| Formula | Space group | Case | Method | Remark | Result |
|---|---|---|---|---|---|
| Ga4AlIn3O12 | R3 | - | DFT-LDA | doubtful | directionally averaged hole effective mass (harmonic mean) 2.304 m₀ |
| ordered In<sub>0.8</sub>Al<sub>0.2</sub>P | R3m | - | LAK | - | directionally averaged hole effective mass (harmonic mean) 0.278 m₀ |
| In4AlAsP3Sb | P1 | - | GGA-PBEsol | - | directionally averaged hole effective mass (harmonic mean) 0.110 m₀; mixing energy relative to In<sub>4</sub>AlP<sub>4</sub>Sb and In<sub>4</sub>AlAs<sub>4</sub>Sb in the I-4 structure 0.985 meV atom⁻¹ |
| rhombohedral MoS<sub>2</sub> | - | two-dimensional structure, 3 ML | DFT-LDA | - | directionally averaged hole effective mass (harmonic mean) 0.704 m₀ |
| GeSi<sub>2</sub>N<sub>4</sub> | P2<sub>1</sub>/m | - | GFN1-xTB (tight binding) | - | directionally averaged hole effective mass (harmonic mean) 2.093 m₀ |
| ZrSn2GeO8 | Pm | - | WC | - | directionally averaged hole effective mass (harmonic mean) 1.608 m₀ |
| In<sub>5</sub>GaAs<sub>2</sub>P<sub>4</sub> | P1 | - | r2SCAN meta-GGA | - | directionally averaged hole effective mass (harmonic mean) 0.149 m₀; mixing energy relative to Ga<sub>3</sub>AsP<sub>2</sub> and In<sub>3</sub>AsP<sub>2</sub> in the Cc structure 10.25 meV atom⁻¹ |
| ordered GeSb<sub>2</sub>Se<sub>1.5</sub>Te<sub>2.5</sub> | Cm | - | rev-vdW-DF2 | - | directionally averaged hole effective mass (harmonic mean) 0.298 m₀ |
| tetragonal Na<sub>3</sub>SbS<sub>4</sub> | P-42<sub>1</sub>c | - | r²SCAN+D3(BJ) | - | directionally averaged hole effective mass (harmonic mean) 1.051 m₀ |
| CaCu<sub>2</sub>O<sub>2</sub> | I4<sub>1</sub>/amd | - | r2SCAN meta-GGA | - | directionally averaged hole effective mass (harmonic mean) 0.620 m₀ |
| ordered Cd<sub>0.75</sub>Hg<sub>0.25</sub>Se<sub>0.25</sub>S<sub>0.75</sub> | Pm | - | r2SCAN meta-GGA | - | directionally averaged hole effective mass (harmonic mean) 0.271 m₀ |
| InGaAlP<sub>3</sub> | P3m1 | - | GGA-PBE | - | directionally averaged hole effective mass (harmonic mean) 0.235 m₀; G<sub>Hill</sub> 41.52 GPa; Young's modulus E in the Hill approximation 104.4 GPa; C<sub>11</sub> 132.3 GPa; C<sub>12</sub> 43.01 GPa |
| Li<sub>4</sub>H<sub>3</sub>O<sub>3</sub>Br | P2<sub>1</sub>/m | - | GGA-PBE | doubtful | directionally averaged hole effective mass (harmonic mean) 2.896 m₀ |
| CaBiS<sub>2</sub>F | P4/nmm | - | r²SCAN+D3(BJ)-ATM | - | directionally averaged hole effective mass (harmonic mean) 0.183 m₀ |
| In<sub>2</sub>GaSc<sub>2</sub>AlN<sub>6</sub> | Cm | - | GGA-PBE | doubtful | directionally averaged hole effective mass (harmonic mean) 1.742 m₀ |
| ordered GeS<sub>0.5</sub>Te<sub>0.125</sub>Se<sub>0.375</sub> | Cm | - | DFT-LDA | - | directionally averaged hole effective mass (harmonic mean) 0.308 m₀ |